Formula & Space group & System & Functional & Remark & Largest shift of a host atom [Å] \\
\hline
Hf3TaSe8 & P-3m1, No. 164 & neutral point defect Hf_i, periodic cell with 36 atoms & r2SCAN+D3(BJ) & doubtful: the result may have an error that comes from the set-up or the analysis & 3.167 \\
Ag2FeGeSe4 & Pmn21 & neutral Ge interstitial, 32-atom cell & PBEsol & - & 0.345 \\
Sn3Ge2Se10 & P-1, No. 2 & neutral point defect Sn_i, periodic cell with 30 atoms & r2SCAN+D3(BJ) & - & 0.377 \\
Y6As2PTe3 & P-1 & neutral P interstitial, 36-atom cell & r²SCAN & - & 1.036 \\